Calculated properties

the reaction cyclo[CH2CH2CH2CH2CH]* → cyclo[CH2CH2CH2CHCH]* + H* on Si/Ti-terminated C54-TiSi2(131) (axes a < b < c) / RPBE//rev-vdW-DF2 / activation energy (E_a) relative to the adsorbed reactant state: 0.55 eV
H atom transfer from adsorbed CH₂ to the Al-terminated NiAl(100) surface, leaving CH* / optB88-vdW//rev-vdW-DF2 (remark: the same calculation in rev-vdW-DF2 missed its lab check) / activation energy (E_a) relative to the adsorbed reactant state: 1.67 eV
BH₂Cl(a) → BH₂(a) + Cl(a) on the Rh(100) facet / optB88-vdW//rev-vdW-DF2 (remark: the same calculation in rev-vdW-DF2 missed its lab check) / activation energy (E_a) relative to the adsorbed reactant state: 0.02 eV / apparent activation barrier, referenced to the gas-phase reactant: -2.05 eV
the reaction CHCHCCHCC* → CCHCC* + C2H2* on Ir(100) / RPBE//rev-vdW-DF2 / activation energy (E_a) relative to the adsorbed reactant state: 1.31 eV
the reaction SiH3Cl* → SiH3* + Cl* on Si-terminated CoSi2(111) precovered with 3.4 acac per nm², 1.49 nm² cell, acac: acetylacetonate / r2SCAN+rVV10//rev-vdW-DF2 (remark: the same calculation in rev-vdW-DF2 missed its lab check on clean surfaces' barriers; the layer has a lower arrangement that the search missed; the surface itself rearranges; the layer rearranges into a higher form than its reference, and a lower one may exist; only an estimate, as no saddle converged) / activation energy (E_a) relative to the adsorbed reactant state: 0.75 eV / apparent activation barrier, referenced to the gas-phase reactant: 0.50 eV
reaction HMe-amd* → Me-amd* + H* on Ni/Si-terminated NiSi(010) (axes b < a < c), HMe-amd: N,N'-dimethylacetamidine, Me-amd: N,N'-dimethylacetamidinate / optB88-vdW//rev-vdW-DF2 (remark: the same calculation in rev-vdW-DF2 missed its lab check) / activation energy (E_a) relative to the adsorbed reactant state: 0.91 eV / apparent activation barrier, referenced to the gas-phase reactant: -1.43 eV
loss of one H atom from adsorbed (CH₃)₃CNH₂ to the Mo(110) surface, leaving CH₃C(CH₂)(CH₃)NH₂* and H*, at a (CH₃)₃CN precoverage of 2.9 per nm², 1.75 nm² cell / RPBE//rev-vdW-DF2 (remark: the reactant is unbound in this method, so this means little) / activation energy (E_a) relative to the adsorbed reactant state: 1.22 eV
reaction Hf(NH2)Cp2* → Hf(NH2)(Cp)* + (Cp)* on Hf/N-terminated HfN(100) / RPBE//rev-vdW-DF2 (remark: the top lies below the separated reactants or products) / activation energy (E_a) relative to the adsorbed reactant state: -0.03 eV
SiHCl₂–Cl bond-breaking step SiHCl₃* → SiHCl₂* + Cl* on Si-terminated t-WSi₂(112) with 9.6 CO nm⁻² preadsorbed, 1.24 nm² cell / RPBE//rev-vdW-DF2 (remark: the surface itself rearranges; the layer rearranges into a lower form than its reference; the layer has a lower arrangement that the search missed; counts from the reactant's rearranged layer; the top may be too high, as its layer is in a higher form than the reactant's; the search may have missed a lower arrangement of the layer; may include a further rebuilding of the surface; the layer is metastable; the reactant is unbound in this method, so this means little) / activation energy (E_a) relative to the adsorbed reactant state: 2.01 eV
reaction Mo(PF3)* → Mo* + PF3* on Si-terminated hexagonal MoSi2(10-11) / r2SCAN+rVV10//rev-vdW-DF2 (remark: the same calculation in rev-vdW-DF2 missed its lab check; only an estimate, as no saddle converged) / activation energy (E_a) relative to the adsorbed reactant state: 1.33 eV
splitting of surface-bound AlH(CH₃)₂ into surface-bound Al(CH₃)₂ and H on the Al/Rh-terminated (110) face of RhAl already carrying 5.9 adsorbed chlorine atoms per square nanometer, 1.01 nm² cell / rev-vdW-DF2 (remark: this method missed its lab check on clean surfaces' barriers; a bond is so stretched that an adsorbate may be little more than its pieces; the layer rearranges into a higher form than its reference, and a lower one may exist; it may split as it lands) / activation energy (E_a) relative to the adsorbed reactant state: 0.06 eV
Al(CH₃)Cl(ads) → AlCl(ads) + CH₃(ads) on Al₃Ta(110) (Al termination, C precoverage 9.3 nm⁻²), 1.4 nm² cell / rev-vdW-DF2 (remark: this method missed its lab check on clean surfaces' barriers; the surface itself rearranges; the layer rearranges into a higher form than its reference, and a lower one may exist; an adsorbed state may be short-lived; the layer has a lower arrangement that the search missed; the search may have missed a lower arrangement of the layer; may include a further rebuilding of the surface; only an estimate, as no saddle converged) / activation energy (E_a) relative to the adsorbed reactant state: 0.20 eV
CH₃N(C)CH₂CNCH(a) → CH₃N(C)CH₂CNC(a) + H(a) on the Co(0001) facet / rev-vdW-DF2 (remark: this method missed its lab check) / activation energy (E_a) relative to the adsorbed reactant state: 0.27 eV
reaction AlH3(N(CH3)3)* → AlH2(N(CH3)3)* + H* on Al-terminated γ-TiAl(110) precovered with 3.7 N(CH3)2 per nm², 1.37 nm² cell / optB88-vdW//rev-vdW-DF2 (remark: the same calculation in rev-vdW-DF2 missed its lab check on clean surfaces' barriers; the layer rearranges into a higher form than its reference, and a lower one may exist; an adsorbed state may be short-lived) / activation energy (E_a) relative to the adsorbed reactant state: 0.03 eV
surface reaction C₂H₂* → CHC* + H* on aluminum-terminated D023-ZrAl₃(110) / r2SCAN+rVV10//rev-vdW-DF2 (remark: the same calculation in rev-vdW-DF2 missed its lab check) / activation energy (E_a) relative to the adsorbed reactant state: 1.89 eV / apparent activation barrier, referenced to the gas-phase reactant: -0.89 eV
reaction CoCp2* → Co(cyclo[CCHCHCHCH])(Cp)* + H* on Co/Si-terminated CoSi(100) precovered with 14.1 Si per nm², 1.56 nm² cell / r2SCAN+rVV10//rev-vdW-DF2 (remark: the same calculation in rev-vdW-DF2 missed its lab check on clean surfaces' barriers; the slab's lower magnetic state isn't used) / activation energy (E_a) relative to the adsorbed reactant state: 0.73 eV / apparent activation barrier, referenced to the gas-phase reactant: -0.38 eV / TS energy shift, covered minus clean surface, gas-referenced: 0.87 eV
the reaction CH3CH2I* → CH3CHI* + H* on Ru(0001) precovered with 2.0 CH2CHCHCH2 per nm², 1.02 nm² cell / rev-vdW-DF2 (remark: this method missed its lab check on clean surfaces' barriers; only an estimate, as no saddle converged; further bonds break past the saddle; the top lies below the separated reactants or products) / activation energy (E_a) relative to the adsorbed reactant state: 0.61 eV
reaction AlH2(acac)* → AlH2* + acac* on Al/Cu-terminated θ-CuAl2(101), acac: acetylacetonate / optB88-vdW//rev-vdW-DF2 (remark: the same calculation in rev-vdW-DF2 missed its lab check; DFT didn't follow the whole path) / activation energy (E_a) relative to the adsorbed reactant state: 1.04 eV / apparent activation barrier, referenced to the gas-phase reactant: -0.60 eV
elementary step CH₃CHO* → CH₃CO* + H* on the Al/Cu-terminated η2-CuAl(001) surface, with cell axes ordered b < c < a / r2SCAN+rVV10//rev-vdW-DF2 (remark: the same calculation in rev-vdW-DF2 missed its lab check) / activation energy (E_a) relative to the adsorbed reactant state: 0.67 eV / apparent activation barrier, referenced to the gas-phase reactant: -1.29 eV
the reaction CO2* → CO* + O* on Sc/Si-terminated ScSi(010) (axes c < a < b) / RPBE//rev-vdW-DF2 (remark: the saddle has no imaginary mode on a rigid slab) / activation energy (E_a) relative to the adsorbed reactant state: 0.83 eV / apparent activation barrier, referenced to the gas-phase reactant: -0.56 eV
surface reaction SiHF₃(a) → SiF₃(a) + H(a) on the Si termination of HfSi(210) (unit cell axes b < c < a) / rev-vdW-DF2 (remark: this method missed its lab check) / activation energy (E_a) relative to the adsorbed reactant state: 0.13 eV / apparent activation barrier, referenced to the gas-phase reactant: -0.91 eV
cyclo[C(CC)CCHCHCH]* + * → cyclo[C(CC)CCCHCH]* + H* on RuAl(110) (Al/Ru-terminated) / r2SCAN+rVV10//rev-vdW-DF2 (remark: the same calculation in rev-vdW-DF2 missed its lab check; the slab's lower magnetic state isn't used) / activation energy (E_a) relative to the adsorbed reactant state: 0.89 eV
the reaction SiH* → H* + Si* on Si/Ti-terminated Ti5Si3(0001) / rev-vdW-DF2 (remark: this method missed its lab check; the program warned about an electronic state; the barrier may be too low, as DFT didn't follow the whole path) / activation energy (E_a) relative to the adsorbed reactant state: 0.25 eV
reaction Si3H8* → SiH3SiH2* + SiH3* on Ru/Si-terminated CsCl-type RuSi(110) precovered with 3.1 PF3 per nm², 0.97 nm² cell / optB88-vdW//rev-vdW-DF2 (remark: the same calculation in rev-vdW-DF2 missed its lab check on clean surfaces' barriers; an adsorbate has partly split; it may split as it lands; the saddle has no imaginary mode on a rigid slab; the barrier may be too low, as DFT didn't follow the whole path) / activation energy (E_a) relative to the adsorbed reactant state: 1.04 eV